Computed values

When a Si dangling bond (backed by three Si, a centre of the Pb family) near the interface of SiO2 on Si(001) (model 2) (1.1 Å into the Si from interface 1, total charge 0, reaction: Si• + H2 → Si-H + H) is calculated with r2SCAN + transition-state theory with a kT/h prefactor (remark: one path at one site in one model; the released atom ends up bonded, not free; the same calculation in HSE06 missed its lab check), the log10 of the ZPE-corrected forward rate constant in s⁻¹ at 125 °C is 3.7 and the log10 of the ZPE-corrected forward rate constant in s⁻¹ at 400 °C is 7.7. We ran RPBE + transition-state theory with a kT/h prefactor on a C dangling bond (three Si back bonds) near the interface of SiO$_2$ with the polar faces of 4H-SiC (0.8 Å into the 4H-SiC from interface 2, the C face, (000-1), of 4H-SiC against SiO2, total charge 0, reaction: C-H + H2O → C-OH + H2) (remark: one path at one site in one model; the reactants have a lower arrangement; not checked against measurements) and found that its log10 of the ZPE-corrected forward rate constant in s⁻¹ at 125 °C is -59.8 and its log10 of the ZPE-corrected forward rate constant in s⁻¹ at 400 °C is -29.9. We ran r2SCAN+rVV10 + transition-state theory with a kT/h prefactor on an O vacancy near the interface of amorphous SiO2 on amorphous InGaZnO4 (model 2) (5.4 Å into the amorphous SiO2 from interface 1, total charge 0, reaction: Si-Si + H2S → Si-SH + H-Si) (remark: one path at one site in one model; an end point may not be fully relaxed; more than one step, with one saddle converged; the path dips below its start; not checked against measurements) and found that its log10 of the ZPE-corrected forward rate constant in s⁻¹ at 125 °C is -12.0 and its log10 of the ZPE-corrected forward rate constant in s⁻¹ at 400 °C is -1.6. We ran r2SCAN+rVV10 + transition-state theory with a kT/h prefactor on an unsaturated bond on a Si atom bonded to three O atoms, close to the interface of SiO$_2$ on Si$_{0.75}$Ge$_{0.25}$(001) strained to match Si (3.6 Å into the amorphous SiO2 from interface 2, total charge 0, reaction: Si-H + H2O → Si-OH + H2) (remark: one path at one site in one model; not checked against measurements) and found that its log10 of the ZPE-corrected forward rate constant in s⁻¹ at 125 °C is -4.2 and its log10 of the ZPE-corrected forward rate constant in s⁻¹ at 400 °C is 3.0.